Simulation summary

r2SCAN+rVV10 with HSE06 band edges predicts that Li on Hg's site in MgHgSn2As4 (I-4) (in the growth that favours it most) has a formation energy with Fermi level at valence band top (charge 0) of 0.74 eV and a formation energy with Fermi level at valence band top (charge -1) of 0.75 eV.
r2SCAN predicts that a random substitutional alloy of CaSn0.25Rh0.75O3 (Pnma, orthorhombic) has a volume of 12 Å³/atom.
r2SCAN with HSE06 band edges predicts that substitutional Al on the Be site in RbZnBe3F9 (P-6c2, hexagonal) (in the growth environment that most promotes this defect) has a formation energy with Fermi level in mid gap of 0.65 eV.
r2SCAN+rVV10 gives Ba2PdGa (R3m) an exfoliation energy of 31.8 meV/Å², an exfoliation energy of 140 meV/atom, a layer states at Fermi level of 0.81 per eV per atom, a layer work function of 2.64 eV and a layer net moment of 0.40 μB per formula unit.
r2SCAN predicts that a neutral O vacancy in Sr2YRuO6 (P21/c) (site 4e at 0.34 0.23 0.04, O-rich) has a unrelaxed formation energy of 4.91 eV.
r2SCAN gives He migration by the interstitial mechanism in C (diamond-cubic, charge 0) a migration barrier (in all three dimensions) of 2.25 eV.
HSE06 predicts that the (111) monoclinic indium germanate surface (O-terminated, with InO beneath, from the bulk band edges) has an electron affinity of 4.7 eV.
r2SCAN+rVV10 with HSE06 band edges predicts that substitutional F on the S site in Si2Se3S (Cm, monoclinic) has a unpaired electrons (charge +1) of 0.00, a unpaired electrons (charge 0) of 1 and a unpaired electrons (charge -1) of 0.00.
HSE06 predicts that Al on La's site next to interstitial O in hexagonal La2O3 (P-3m1) (remark: the host may rearrange around Al_La–O_i(+2); the host may rearrange around O_i(+2)) has a binding energy (positive if they attract) (Al_La(0) + O_i(+2) → Al_La–O_i(+2)) of 0.47 eV.
DD-RSH-CAM gives a vacancy on the Ag sublattice in AgCuGa2Te2Se2 (C2, monoclinic) a transition level above valence band (0/-1) of 0.04 eV and a transition level below conduction band (0/-1) of 1.49 eV.
DD-RSH-CAM predicts that substitutional In on the Cd site in MgCdTe2 (P3m1, trigonal) (remark: further charges may be stable) has a transition level above valence band (+1/-1) of 2.33 eV and a transition level below conduction band (+1/-1) of 0.46 eV.
r2SCAN gives the (001) Tb3MnB7 surface (Cmcm, orthorhombic) (Tb-terminated, with B beneath and, on the other side, B-terminated, with B and TbMnB beneath) a mean surface energy of 2.31 J/m² and a mean tensile surface stress averaged over directions of 2.0 N/m.
r2SCAN predicts that the (010) marcasite-type cobalt diselenide surface (Se-terminated, with Co beneath) has a tensile surface stress averaged over directions of 2.1 N/m.
r2SCAN+rVV10 gives the (10-11) gamma-indium(III) selenide surface (P61, hexagonal) (terminated by 0.5 Se (out of 2 Se), with Se beneath and, on the other side, terminated by 1.5 Se (out of 2 Se), with Se beneath) a mean surface energy of 0.49 J/m² and a mean tensile surface stress averaged over directions of 0.4 N/m.
r2SCAN+rVV10 gives Sr2NiPt (R3m) an energy of formation of -0.5 eV/atom.
r2SCAN predicts that the (11-23) surface of Sr2Zr7O16 (R-3) (ending in 2 O over 3 O) has a surface energy of 0.9 J/m2.
HSE06 gives the complex formed by substitutional C on the O site and a H interstitial in α-quartz silica (remark: shallow levels aren't counted) a highest stable charge of 1 e and a lowest stable charge of -1 e.
HSE06 gives the complex formed by substitutional Al on the Hf site and substitutional Si on the Hf site in HZO (HfZrO4) (Pc, monoclinic) (long-range-ordered alloy) (remark: the host may rearrange around Al_Hf–Si_Hf(+2); shallow levels aren't counted) a highest stable charge of 2 e.
r2SCAN+rVV10 with HSE06 band edges gives substitutional Li on the Hg site in MgHg2CdTe4 (I-42m, tetragonal) a transition level above valence band (0/-1) of 0.03 eV and a transition level below conduction band (0/-1) of 1.08 eV.
HSE06 predicts that a random substitutional alloy of CdSiAs1.786P0.214 (I-42d, tetragonal) has a theoretical band gap of 1.6 eV.
r2SCAN gives the (010) LaPtO3 surface (Pbcm, orthorhombic) (LaO2-terminated, with Pt beneath) a work function of 4.8 eV.
HSE06 predicts that Hf on Ga's site next to Sn on Ga's site in β-Ga2O3 (C2/m) (remark: shallow levels aren't counted) has an only stable charge of 2 e.
r2SCAN gives paired Er-on-Si and Si-on-Er antisites in beta-erbium disilicate (charge: 0) an energy to exchange two nearby atoms of 4.34 eV.
HSE06 predicts that the (210) CsBiNb2O7 surface (Pmc21, orthorhombic) (O-terminated, with O, O, Nb and CsBiO beneath, from the bulk band edges) has an electron affinity of 3.8 eV.
r2SCAN predicts that paired Ca-on-Ir and Ir-on-Ca antisites in calcium iridate (CaIrO3) (Cmcm, orthorhombic) (charge: 0) has an energy to exchange two nearby atoms of 4.11 eV.
r2SCAN gives the Au–vacancy pair moving on the Ti sublattice in hcp titanium (P63/mmc, hexagonal) a migration barrier (within the (0 0 1) plane) of 0.91 eV, a top of the highest hop in which the guest moves of 0.91 eV, a upper bound on the migration barrier (in all three dimensions) of 1.11 eV, an activation energy of diffusion of 3.08 eV, a vacancy formation energy of 2.34 eV and a solute-vacancy binding energy (positive if they attract) of 0.17 eV.
r2SCAN gives the (10-11) surface of ScZrAu2Ga2 (P-6m2) (ending in half a plane of Au over Ga) a work function of 3.9 eV.
r2SCAN+U gives the (010) NbVO4 surface (C2/m, monoclinic) (terminated by half a plane of NbVO4, with NbVO4 beneath) a moment within spheres of topmost atoms (V) of 1.44 μB.
r2SCAN with HSE06 band edges gives a Cu-on-Si antisite defect in Y3CuSiS7 (P63, hexagonal) (remark: further charges may be stable) a unpaired electrons (charge +1) of 2, a unpaired electrons (charge 0) of 1, a unpaired electrons (charge -1) of 2, a unpaired electrons (charge -2) of 1 and a unpaired electrons (charge -3) of 0.00.
r2SCAN predicts that a random substitutional alloy of FeSn0.5Zr1.5 (I4/mcm, tetragonal) (remark: The cell didn't keep the structure that is given, since it was strained by 8%, so its values are those of a distorted form) has a mixing energy of -133.9 meV/atom, an interaction parameter of -1.071 eV per shared site, a density of 7.36 g/cm³ and a volume above Vegard's law of 0.5 %.
r2SCAN+rVV10 with HSE06 band edges gives substitutional N on the P site in indium phosphide (InP) (in the growth environment that most promotes this defect) a formation energy with Fermi level at valence band top (charge 0) of 1.53 eV, a formation energy with Fermi level at valence band top (charge -1) of 3.24 eV and a formation energy with Fermi level at valence band top (charge -2) of 5.33 eV.
r2SCAN predicts that a neutral vacancy on the Si sublattice in wurtzite-kesterite Ag2ZnSiS4 (Si-rich) has a change of net moment of 0.0 μB.